{"compound": "amorphous HfSiO₄ network", "system": "one He atom, transition-state structure in a ring of 4 Hf, 2 Si and 6 O atoms at the bottleneck of a single cell, with a closest contact of 2.29 Å (He–O), centered 2 Å from the nearest atom in the unperturbed amorphous network", "method": "r2SCAN+rVV10", "remark": "a learned potential made the glass", "highest harmonic normal-mode frequency of the gas species with the glass network fixed [1/cm]": 490, "ω_harm of the guest (2nd highest mode, fixed host) [1/cm]": 240}
{"compound": "amorphous Si₂N₂O network", "system": "one triplet O2 molecule, energetically preferred site in one glass model, centered 2.58 Å from the nearest atom of the unperturbed network, closest approach O–O at 2.54 Å, guest at rest", "method": "r2SCAN+rVV10", "remark": "a learned potential made the glass; the search can miss sites where the gas takes an electron or reacts", "highest harmonic normal-mode frequency of the gas species with the glass network fixed [1/cm]": 1610, "ω_harm of the guest (2nd highest mode, fixed host) [1/cm]": 220, "3rd highest harmonic normal-mode frequency of the gas species with the glass network fixed [1/cm]": 150, "rigid-host harmonic frequency ω of guest mode 4 (in descending order of frequency) [1/cm]": 110, "rigid-host harmonic frequency ω of guest mode 5 (in descending order of frequency) [1/cm]": 90, "rigid-host harmonic frequency ω of guest mode 6 (in descending order of frequency) [1/cm]": 80}